First-principles data

* HCOO/Ir(111) precovered with hfac at a density of 1.9 nm⁻², 1.61 nm² cell, hfac: hexafluoroacetylacetonate: rev-vdW-DF2 smallest bond length between O of the adsorbate and Ir of the surface 2.08 angstrom, adsorbate O–C bond length 1.27 angstrom, adsorbate C–H bond length 1.10 angstrom
* O2 on the bare IrO2(110) surface, molecular adsorption, coverage 0.83 nm⁻²: r2SCAN+rVV10 (remark: the program warned about an electronic state; the thin slab distorts) shortest O_ads–Ir_surf bond distance 2.00 angstrom, largest Δr(O–O) upon adsorption 0.161 angstrom